Q: What does HSE06+D3 give for BrCl (space group #63) (+0.5% biaxial strain parallel to (100))?
A: The maximum distance from Cl to its first-shell neighbors is 2.373 Å.

Task: estimate the r2SCAN result for CsRb2InBr3Cl (space group Pm) (+1.6% biaxial strain in the (001) plane).
Answer: maximum distance from Cl to its first-shell neighbors 3.579 Å and ε⊥ (normal to the (001) plane) -2.159 %

Task: estimate the r2SCAN result for K4HClBr2 (space group #10) (+0.75% biaxial strain parallel to (001)).
Answer: maximum distance from Cl to its first-shell neighbors 3.136 Å and ε⊥ (normal to the (001) plane) -0.713 %